Calculated properties

We ran HSE06 ΔSCF on r2SCAN+rVV10 geometries on a surface Hf atom (bonded to 6 O, and to Cl of the adsorbate; 1.1 Å below the adsorbate-free surface's top heavy atom) beside reacted HCl (split into Cl (on Hf) and H (on O)) on OH-terminated m-HfO$_2$(001) (7.6 bridging OH nm⁻²) (coverage 0.95 per nm²) (remark: its lab check passed, but had no case like this; its calibration, in a metal, may not carry over; other products may be lower; less sure for a transition metal in a compound) and found that its Hf 4f7/2 BE (vs. E$_{vac}$ of the adsorbate-free surface, one-point calibration to experiment) is 21.84 eV.